First-principles data

When tmeda adsorbed on Ni/Si-terminated NiSi(010) (axes b < a < c) (tmeda: tetramethylethylenediamine) is calculated with rev-vdW-DF2, the nearest surface Si distance from adsorbate N is 2.16 Å, the longest C-N bond length in the adsorbate is 1.49 Å and the d_C–C of the adsorbed species is 1.53 Å.
When SiH(NMe2)3 adsorbed on bare CoSi2(111), ending in a Si-Co-Si trilayer (coverage 0.91 per nm², intact) is calculated with rev-vdW-DF2 (remark: at best metastable, as a reacted form is lower in r2SCAN+rVV10), the minimum N-Si distance between adsorbate N and surface Si is 2.15 Å.